{"compound": "TaV2SiC4", "space_group": "P3m1", "system": "+2% biaxial strain in the (10-10) plane, other dimensions held", "method": "DFT (PBEsol)", "remark": "without LO-TO splitting", "highest phonon wavenumber at q = 0 (without LO–TO splitting) [cm^-1]": 695}
{"compound": "B4AsP3", "space_group": "Cm", "method": "RPA@r²SCAN", "ΔHf [eV atom⁻¹]": -0.40}
{"compound": "magnesium fluorosilicate", "space_group": "R-3", "method": "HSE03", "incompressibility [GPa]": 28}
{"compound": "Hf3Se2", "space_group": "I4/mmm", "system": "at the lattice parameters of Hf3Te2", "method": "r²SCAN+D3(BJ)", "lowest optical phonon frequency at Γ (imaginary shown as negative) [cm^-1]": 60.83}